First-principles data

Calculations on the 8-cation-layer unsupported (100) slab of polar Pmn2_1 HfO2 (indexed on a 3.4 × 5.1 × 3.8 Å cell, with 3 H2O taken up on each face per 39 Å² cell) with one-shot HSE06 on r2SCAN+rVV10 orbitals and geometries (remark: not checked against measurements; sensitive to the arrangement of H; the k-mesh can miss a band edge) yield an electron affinity (from the bulk band edge, mean of both faces) of 1.23 eV.

Calculations on an isolated slab with 8 metal-atom layers built from bulk ferroelectric Pca21 Hf0.5Zr0.5O2 in the (101) orientation (polar axis c, Hf and Zr in alternate planes, with 1 HF taken up on each face per 37 Å² cell) with r2SCAN+rVV10 (remark: not checked against measurements; it may have no barrier to the lower form; sensitive to the arrangement of H; only metastable; the k-mesh can miss a band edge) yield an electron affinity (from the bulk band edge, polarization's positive face) of 2.19 eV and an electron affinity (from the bulk band edge, polarization's negative face) of 4.40 eV.

With r2SCAN+rVV10, we obtain for an isolated slab of 4 cation layers cleaved from bulk rutile SnO2 (P42/mnm) along the (110) plane (2×1 cell, with 4 HF taken up on each face per 43 Å² cell) (remark: not checked against measurements; some molecules are loosely bound and turn easily; sensitive to the arrangement of H; the k-mesh can miss a band edge) an electron affinity (from the bulk band edge, mean of both faces) of 7.11 eV.